Computed values

Task: estimate the HSE06 result for Os(C) in cubic diamond (carbon) (charge +1, spin 1/2, about D2d symmetry, nucleus: C with 4 C at 1.54 to 1.56 Å, 2.97 Å from the atom with the most spin, mean of 8 alike).
Answer: isotropic HFCC for ¹³C -1.37 MHz, dipolar ¹³C hyperfine coupling constant T (A∥ = a_iso + 2T) 0.63 MHz, integrated spin magnetization in the atom's Voronoi volume -0.001 electrons and PAW-sphere p spin population of the atom -0.001 electrons

Q: What does r2SCAN+rVV10 give for a single Cu adatom on Al(111) with In in a quarter of its top layer (remark: this method missed its lab check on metal adatoms; the added element's arrangement is assumed; one such structure, met by chance)?
A: The E_ads (free-atom reference) after it has entered or rearranged the surface is -4.076 eV.

Task: estimate the r2SCAN result for Hf on Si's site next to Hf on Si's site in beta-Si3N4 (space group P63/m) (in its lowest form at each charge) (remark: not checked against measurements).
Answer: acceptor ionization energy (0/-) 3.51 eV, shift per unit pressure of the (0/-1) defect level measured from the valence band edge, ET − EV 11 meV/GPa and pressure derivative of the (0/-1) level depth below the conduction-band minimum 4 meV/GPa

Task: estimate the r2SCAN+rVV10 result for the band of the bend of OH bonded to three Mg (mixed with the bend of OH bonded to Hf and three Mg; the 3rd highest in wavenumber of 4 such; 3 modes per cell) at the reacting site after the step O-H* + Hf(NMe2)4 → O-Hf(NMe2)3* + HNMe2 on hydroxylated MgO(111), with 13.1 bridging OH per nm² (0.9 nm² cell) (remark: not checked against measurements; the product may have lower forms).
Answer: absolute IR intensity A per cell (E-field perpendicular to the surface) 29 km/mol

Q: What does harmonic transition-state theory on optB88-vdW//rev-vdW-DF2 give for the reaction (Cp)* → cyclo[CCHCHCHCH]* + H* on Mo/N-terminated β-Mo2N(001) (remark: the same calculation in rev-vdW-DF2 missed its lab check on barriers)?
A: The log10 kf(200 °C) in s⁻¹ is 7.6, the log10 kf(300 °C) in s⁻¹ is 8.6, the log10 kf(400 °C) in s⁻¹ is 9.3 and the log10 of the reverse rate constant in s⁻¹ at 300 °C, per site at unit coverages is 6.1.

Q: What does PBEsol give for palladium interstitial migration in anatase titanium dioxide (space group I41/amd, No. 141) (path: the lowest for long-range travel, charge +2) (remark: not checked against measurements)?
A: The migration energy barrier is 1.27 eV, the ΔVm (> 0 if the migration barrier rises under compression) is 3.8 Å³, the strain derivative of the migration barrier for biaxial strain in the (001) plane (tensile positive) is 11 meV/%, the minimum strain derivative of the migration barrier over orientations, uniaxial stress along [100] (tensile strain positive) is -59 meV/% and the max. dE_m/dε over orientations (uniaxial stress ∥ [100], tensile ε > 0) is 68 meV/%.

Q: What does LAK on r2SCAN geometries give for an H atom (neighbours Zn at 1.63 Å (which has 3 O), Zn at 1.70 Å (3 O); nearest O at 2.79 and 2.89 Å) at an O vacancy holding one H (charge 0; as H on metal; the missing O was bonded to 4 Zn; nearest metals Zn at 1.8 Å, Zn at 2.2 Å, Zn at 2.8 Å, Zn at 2.9 Å and In at 3.4 Å) in a-InGaZnO (In:Ga:Zn = 1:3:6) (remark: a learned potential made the glass; it may ionize in a larger cell; this form is never the stable one in HSE06)?
A: The s contribution to the local spin moment in the PAW sphere is 0.004 electrons.

Q: What does PBEsol (partly with r2SCAN force constants) + T-matrix and Boltzmann transport give for Pt on Zn's site in ZnInGaO4 (space group R3m) (ordered model, charge +2, 2 unpaired electrons, no free-carrier scattering, 1e20 defects/cm³) (remark: the same calculation in r2SCAN missed its lab check on dopants that give free carriers; leaves out scattering by the defect's spin or reorientation; the real, disordered material conducts heat much less well)?
A: The average phonon-defect relaxation rate 1/τ at 1.5 THz, mass mismatch only is 5.7 ns⁻¹.

Q: What does PBEsol give for the band of the skeletal bend at N bonded to two C, Hf and Zn (mixed with the skeletal bend at Hf bonded to three N and O; Zn-N stretch of N bonded to two C, Hf and Zn; one mode per cell) at the reacting site after the step Zn-O-H* + Hf(NMe2)4 → Zn-O-Hf(NMe2)3* + HNMe2 (earlier: ZnMe2 binds at O-H and loses Me as CH4, then H2O replaces the grafted group's Me with OH, releasing CH4) on α-cristobalite SiO2(101) with 4.9 single silanols per nm² (1.6 nm² cell) (remark: not checked against measurements; the product may have lower forms)?
A: The absolute IR intensity A per cell (E-field perpendicular to the surface) is 2.0 km/mol.

Task: estimate the PBEsol result for Co diffusion along the Σ5 (210)[001] symmetric tilt grain boundary in fcc Cu (remark: the same calculation in r2SCAN missed its lab check).
Answer: Q along [001] (formation + migration) 0.97 eV, Q along [1-20] (formation + migration) 0.99 eV, activation energy in the easiest direction minus the bulk value -1.39 eV and activation energy of the triple product sδD_gb minus that of bulk diffusion (easiest direction) -1.38 eV

Task: estimate the HSE06 result for Mg(Al)–Hf(Al) in wurtzite aluminum nitride (charge -1, spin 1/2, about Cs symmetry, nucleus: N with 4 Al at 1.87 to 1.91 Å, 3.66 Å from the atom with the most spin, mean of 2 alike).
Answer: ¹⁴N Fermi contact hyperfine constant 15.1 MHz, ¹⁴N anisotropic hyperfine constant b (A∥ = a + 2b) 0.99 MHz, e²Qq/h (¹⁴N) -0.13 MHz, nuclear quadrupole coupling asymmetry η 0.61, integrated spin magnetization in the atom's Voronoi volume 0.037 electrons and atomic s spin population ρs (PAW sphere) 0.005 electrons

Task: estimate the r2SCAN result for bismuth diffusion by exchange with a vacancy in AlSc (space group Pm-3m, No. 221) (Al-site substitutional–vacancy pair, vacancy also on the Al site).
Answer: QB(Bi, TS) from Bader charge analysis -1.61 e, Bi magnetic moment at the saddle point 0 μ_B, transition-state relaxation volume 20.9 Å³, minimum Bi-Sc distance at the transition state 2.95 Å and minimum Bi-Al distance at the transition state 3.37 Å

Task: estimate the r2SCAN result for F on O's site in amorphous In-Ga oxide (In:Ga = 1:2) (at an O site originally bonded to Ga at 1.85 Å, In at 2.12 Å, In at 2.19 Å, Ga at 2.21 Å) (remark: a learned potential made the glass; not checked against measurements; one site in one model).
Answer: Fermi level, counted upwards from the conduction band minimum, at which the ion takes two electrons and parts into a neutral O vacancy and a distant ion (charge +1) 0.50 eV

Q: What does transition-state theory on r2SCAN+rVV10 give for the reaction InMe2* → InMe* + Me* (further dissociation; following InMe3 → InMe2* + Me*; the grafted In is bonded to two O of the surface) on adsorbate-free (10-10) surface of wurtzite-type ZnO (A = 1.34 nm² per surface cell) (remark: not checked against measurements)?
A: The common logarithm of the reaction rate constant over the barrier (s⁻¹) at T = 100 °C is 3.1, the common logarithm of the reaction rate constant over the barrier (s⁻¹) at T = 200 °C is 5.3, the common logarithm of the reaction rate constant over the barrier (s⁻¹) at T = 300 °C is 6.8 and the common logarithm of the reaction rate constant over the barrier (s⁻¹) at T = 400 °C is 7.8.

Task: estimate the LC-ωPBE-D3(BJ)/SMD//B3LYP-D4 result for F⁻ attack on the germanium model cluster Ge(GeH3)(OH)2-GeH3 with Ge–Ge bond rupture in aqueous solution (etchant at 1 mol/L, no additional explicit waters, associative path) (remark: this method missed its lab check; with so few waters the separated reactants lie too high, so the etchant seems too reactive).
Answer: ΔGPC relative to isolated reactants (T = 25 °C) -3.7 kJ/mol

Task: estimate the DD-r2SCAN result for V(O)–N(O) in alpha-alumina (net spin moment: 1 μB for charge +2, 0 μB for charge +1, metastable defect configuration for charge +2).
Answer: configuration coordinate displacement ΔQ for the +2/+1 transition 1.68 amu^½ Å and max. atomic displacement, +2/+1 0.15 Å

Q: What does rev-vdW-DF2 give for RuCp2 adsorbed on bare ZrN(100) (coverage 0.73 per nm², intact) (remark: the same calculation in r2SCAN+rVV10 missed its lab check; partly dissociated, with a bond stretched by over 18%)?
A: The Ead (negative values indicate attraction to the surface) is -1.59 eV.

Task: estimate the HSE06 on r2SCAN+rVV10 geometries result for Si/Ce co-doped tetragonal ZrO2 (P42/nmc) with 6.25% Si and 6.25% Ce on the cation sites (zero stress, one Zr28Si2Ce2O64 special quasirandom structure (SQS)) (remark: not checked against measurements).
Answer: computed band-gap energy (counting any defect levels) 3.9 eV

Q: What does harmonic transition-state theory on rev-vdW-DF2 give for MoOCl3* → MoOCl2* + Cl* on Mo(110) already carrying 10.7 × 10¹⁴ NH/cm² (in-plane cell area 1.12 nm²) (remark: this method missed its lab check on clean surfaces' barriers; the layer rearranges into a higher form than its reference, and a lower one may exist; may be too fast, as any rise to the separated fragments isn't counted)?
A: The log10 of the reactive sticking coefficient at 300 °C, neglecting site blocking by the layer is 0.0.

Task: estimate the HISS result for P vacancy (V_P) near the heterojunction of pseudomorphic In0.5Ga0.5As with InP(001) (5.2-Å depth into InP relative to interface 1, bonded to 4 In atoms) (remark: one site in one model; one charge is only metastable; the same calculation in HSE06 missed its lab check).
Answer: ε(+3/+1) − E_VBM, In0.5Ga0.5As -0.05 eV, ε(+2/+1) − E_VBM, In0.5Ga0.5As -0.21 eV and ε(+1/0) − E_VBM, In0.5Ga0.5As 0.90 eV

Q: What does detailed balance with unit sticking on rev-vdW-DF2 give for Cu(hfac)(cod) adsorbed on Al/Cu-terminated θ-CuAl2(101) (cod: 1,5-cyclooctadiene, hfac: hexafluoroacetylacetonate) (remark: this method missed its lab check on binding energies)?
A: The log10 of the desorption rate constant in s⁻¹ at 200 °C is -6.4, the log10 of the desorption rate constant in s⁻¹ at 300 °C is -2.0 and the log10 of the desorption rate constant in s⁻¹ at 400 °C is 1.1.

Q: What does r2SCAN ΔSCF on HSE06 geometries give for an added O atom (bonded to 1 Al at 1.77 Å and 2 Ga at 1.97 to 2.01 Å; 0.8 Å into the amorphous InGa3Zn2O8 from the interface) at interstitial O (charge -2; 0.8 Å into the amorphous InGa3Zn2O8 from the interface) in a stack of amorphous Al2O3 on amorphous InGa3Zn2O8 (remark: atoms' shifts narrowly missed their lab check; one small model of the interface; includes a wider rearrangement of the stack; atoms move off their sites)?
A: The O 1s BE shift (reference: mean peak position inside the amorphous InGa3Zn2O8, defect absent) is -0.69 eV.

Task: estimate the LDA result for (Sr, Hf) co-doped layered hexagonal GaN with 4.17% Sr and 4.17% Hf on the cation sites, layers held flat (zero stress, one Ga44Sr2Hf2N48 special quasirandom structure (SQS)) (remark: not checked against measurements).
Answer: ΔE relative to wurtzite 420.7 meV per formula unit

Q: What does r2SCAN give for interstitial O paired with Si substituting for Al in ruthenium aluminide (space group Pm-3m, No. 221) (CsCl-structured host, 108-site supercell, separation 4.46 Å, disjoint first-neighbour shells, local environment of O: 2 Al, 2 Ru)?
A: The change in total relaxation volume on association of the two defects is 0.0 Å³, the maximum host-atom displacement is 0.32 Å, the q_Bader(Si) is 0.63 e, the d_min(Si-Ru) is 2.51 Å, the offset Δr(Si) from the lattice site is 0.02 Å and the q_Bader(O) is -1.42 e.

Q: What does HSE06 give for an As dangling bond (backed by two Ga and one Al) with O in place of the As near the interface of Al2O3 on As-terminated GaAs(001) (site in GaAs, distance to interface 2 = 1.0 Å, lower (001) face with As termination, next to Al2O3) (remark: one site in one model; shallow levels aren't counted)?
A: The stable charge state across the GaAs band gap is 0.00 e.

Q: What does r2SCAN+rVV10 give for Ti-alloyed polar Pca2₁ ZrO2 with Ti on 12.5% of cation sites ((001) epitaxial film, -2% biaxial strain, alloy modeled by one Zr28Ti4O64 SQS)?
A: The mean atomic charge of Zr from Bader analysis is 2.69 e.

Task: estimate the r2SCAN+rVV10 result for the reaction AsH3(g) + Cl* → AsH2* + HCl(g) (exchange with a surface group; the molecule's H atom bonds to the surface group's Cl atom, and the rest of the molecule stays on the surface) at a surface Al atom on otherwise clean AlAs(110) (a neighbouring As bears H, 1.36 nm² cell).
Answer: reaction-induced change in the cell's outward surface dipole, with any gaseous byproduct removed, relative to the surface before the step 0.05 e Å

Task: estimate the all-electron r2SCAN ΔSCF on r2SCAN+rVV10 geometries result for a C atom (bonded to 2 H, C and I) of gaseous iodoethane (EtI) (free molecule).
Answer: C 1s CLS relative to C coordinated to 4 H in an isolated CH4 molecule 0.79 eV

Task: estimate the HISS result for N(O) in hafnon (hafnium silicate) (total spin moment of 1 μB in the 0 charge state and 0 μB in the -1 charge state) (remark: such values missed their lab check).
Answer: photon energy of vertical emission on electron capture at charge 0, if radiative 3.50 eV, vertical photoionisation energy for electron release from charge state -1 6.21 eV, vertical photoluminescence energy for hole capture at charge -1 2.00 eV and E_opt (vertical), hole photoionization to the valence band from charge 0 4.71 eV

Task: estimate the r2SCAN result for an In atom (bonded to 5 O; 3.55 Å from the defect) at an O vacancy (charge +2; the missing O was bonded to 3 Ga; nearest metals Ga at 2.0 Å, Ga at 2.2 Å, Ga at 2.3 Å, Ga at 3.2 Å and In at 3.5 Å) in amorphous In-Ga oxide (In:Ga = 1:1) (remark: not checked against measurements; a learned potential made the glass; without the cell's charged background, about 0.2 eV higher per unit of positive charge; with the core hole its sign may differ).
Answer: initial-state In 1s core-level shift (CLS) from the mean In binding energy in the defect-free film 0.14 eV and In 1s binding energy shift without final-state effects, relative to the same atom in the absence of the defect -0.02 eV

Task: estimate the r2SCAN result for an O atom (bonded to 3 Ga; 3.61 Å from the defect) at interstitial H (charge -1; as a hydroxyl; nearest metals Ga at 2.3 Å, Ga at 2.6 Å, In at 2.7 Å, Ga at 2.8 Å and Ga at 3.1 Å) in a-In-Ga-O (cation ratio In:Ga = 1:5) (remark: not checked against measurements; a learned potential made the glass; metals trap two of the electrons, and in HSE06 such forms are almost never as stable as charge +1; without the cell's charged background, about 0.2 eV higher per unit of positive charge; with the core hole its sign may differ).
Answer: initial-state O 1s core-level shift (CLS) from the mean O binding energy in the defect-free film 0.24 eV and O 1s binding energy shift without final-state effects, relative to the same atom in the absence of the defect -0.20 eV

Q: What does HSE06 give for F(i)–B(Si) in 4H-silicon carbide (4H polytype, charge -1, spin 1/2, on the quasi-cubic site of Si, about C1 symmetry, nucleus: Si with 4 C at 1.80 to 1.91 Å, 1.8 Å from the atom with the most spin) (remark: this charge is never the stable one)?
A: The integrated spin magnetization in the atom's Voronoi volume is 0.047 electrons, the atomic s spin population ρs (PAW sphere) is 0.001 electrons, the PAW-sphere p spin population of the atom is 0.001 electrons and the d contribution to the site's PAW-sphere spin magnetisation is 0.017 electrons.